Calculated properties

DFT (LDA) gives the (001) face of MgY2 in Cmcm (t_film = 13.5 Å) a workfunction of 3.56 eV.
DFT-r2SCAN predicts that a sheet of TaMoS2Se2 in P2/m (3-layer slab) (remark: doubtful) has a workfunction of 6.01 eV.